First-principles data

the reaction NH3* → NH2* + H* on Mo(110) precovered with 7.1 CO per nm², 1.12 nm² cell; harmonic transition-state theory on r2SCAN+rVV10//rev-vdW-DF2 (remark: the same calculation in rev-vdW-DF2 missed its lab check on clean surfaces' barriers; the layer rearranges into a higher form than its reference, and a lower one may exist; any barrier to entering the layer is left out); log10 of the reaction probability per collision from the gas (300 °C, if the layer doesn't block it) 0.0
the reaction Ru(PhEt)(chd)* → Ru(chd)* + PhEt* on Ru(0001) precovered with 7.5 NH per nm², 1.59 nm² cell, PhEt: ethylbenzene, chd: 1,3-cyclohexadiene; harmonic transition-state theory on RPBE//rev-vdW-DF2 (remark: DFT didn't follow the whole path; may be too fast, as any rise to the separated fragments isn't counted); log10 of the reaction probability per collision from the gas (300 °C, if the layer doesn't block it) -28.6
the reaction CH3CH(CH3)OH* → CH3C(CH3)OH* + H* on Ir(111) precovered with 11.6 F per nm², 1.03 nm² cell; harmonic transition-state theory on r2SCAN+rVV10//rev-vdW-DF2 (remark: the same calculation in rev-vdW-DF2 missed its lab check on clean surfaces' barriers; the barrier may be too low, as DFT didn't follow the whole path; any barrier to entering the layer is left out; may be too fast, as any rise to the separated fragments isn't counted); log10 of the reaction probability per collision from the gas (300 °C, if the layer doesn't block it) 0.0
SiH₃Cl* dissociation to SiH₂Cl* + H* over Si-precovered, Si-terminated tetragonal MoSi₂(112) (16.9 adatoms/nm²), slab area 1.24 × 10⁻¹⁴ cm² per cell; harmonic transition-state theory on optB88-vdW//rev-vdW-DF2 (remark: the same calculation in rev-vdW-DF2 missed its lab check on clean surfaces' barriers; the layer has a lower arrangement that the search missed; the surface itself rearranges; counts from the reactant's rearranged layer); log10 of the reaction probability per collision from the gas (300 °C) -2.1
reaction Ni(iPr-amd)2* → Ni(CH3CH(CH3)NC(CH2)NCH(CH3)CH3)(iPr-amd)* + H* on Ni/Si-terminated NiSi(111) precovered with 2.6 Si per nm², 1.54 nm² cell, iPr-amd: N,N'-diisopropylacetamidinate; harmonic transition-state theory on optB88-vdW//rev-vdW-DF2 (remark: the same calculation in rev-vdW-DF2 missed its lab check on clean surfaces' barriers; may be too fast, as any rise to the separated fragments isn't counted); log10 of the reaction probability per collision from the gas (300 °C) 0.0
elementary step AlH(CH₃)F* → AlHF* + CH₃* on IrAl(110) with mixed Al/Ir termination; harmonic transition-state theory on optB88-vdW//rev-vdW-DF2 (remark: the same calculation in rev-vdW-DF2 missed its lab check on barriers); log10 of the reaction probability per collision from the gas (300 °C) 0.0
(CH₃)₃CNH₂* → CH₃C(CH₂)(CH₃)NH₂* + H* on Rh(111) precovered with 7.9 NH/nm², slab area 1.01 × 10⁻¹⁴ cm² per cell; harmonic transition-state theory on RPBE//rev-vdW-DF2 (remark: the layer rearranges into a higher form than its reference, and a lower one may exist; may be too fast, as any rise to the separated fragments isn't counted); log10 of the reaction probability per collision from the gas (300 °C, if the layer doesn't block it) -31.1
the reaction HCl* → Cl* + H* on Si-terminated C54-TiSi2(111) precovered with 10.3 Cl per nm², 1.36 nm² cell; harmonic transition-state theory on RPBE//rev-vdW-DF2 (remark: the layer has a lower arrangement that the search missed; the surface itself rearranges; counts from the reactant's rearranged layer; may include a further rebuilding of the surface; the saddle is mainly another motion than the bond's breaking); log10 of the reaction probability per collision from the gas (300 °C, if the layer doesn't block it) -13.3
the reaction AlF2I* → AlFI* + F* on Al/Rh-terminated RhAl(110); harmonic transition-state theory on r2SCAN+rVV10//rev-vdW-DF2 (remark: the same calculation in rev-vdW-DF2 missed its lab check on barriers); log10 of the reaction probability per collision from the gas (300 °C) 0.0
reaction Ni(tmeda)Cl2* → Ni(CH3N(CH3)CH2CHN(CH3)CH3)Cl2* + H* on Al/Ni-terminated NiAl(110) precovered with 12.2 Al per nm², 1.64 nm² cell, tmeda: tetramethylethylenediamine; harmonic transition-state theory on RPBE//rev-vdW-DF2 (remark: the surface itself rearranges; only an estimate, as no saddle converged; may be too fast, as any rise to the separated fragments isn't counted; may be bound too weakly, as this method favours another spin); log10 of the reaction probability per collision from the gas (300 °C) -5.5
reaction Cu(acac)2* → Cu(acac)* + acac* on Al-terminated θ-CuAl2(001) precovered with 10.9 O per nm², 1.83 nm² cell, acac: acetylacetonate; harmonic transition-state theory on optB88-vdW//rev-vdW-DF2 (remark: the same calculation in rev-vdW-DF2 missed its lab check on clean surfaces' barriers; the layer has a lower arrangement that the search missed; the surface itself rearranges; counts from the reactant's rearranged layer; the top may be too high, as its layer is in a higher form than the reactant's; only an estimate, as no saddle converged; further bonds break past the saddle); log10 of the reaction probability per collision from the gas (300 °C, if the layer doesn't block it) 0.0
dissociation of adsorbed Si₂H₆ into adsorbed SiH₃SiH₂ and adsorbed H on the Ru/Si-terminated (110) surface of CsCl-type RuSi; harmonic transition-state theory on rev-vdW-DF2 (remark: this method missed its lab check on barriers; it probably has a faster way to split); log10 of the reaction probability per collision from the gas (300 °C) 0.0
the reaction RhH(PF3)4* → RhH(PF3)3* + PF3* on Si-terminated MnP-type RhSi(011) (axes b < a < c) precovered with 5.1 I per nm², 1.58 nm² cell; harmonic transition-state theory on RPBE//rev-vdW-DF2 (remark: the layer rearranges into a higher form than its reference, and a lower one may exist; the search may have missed a lower arrangement of the layer; may be too fast, as any rise to the separated fragments isn't counted); log10 of the reaction probability per collision from the gas (300 °C, if the layer doesn't block it) -28.7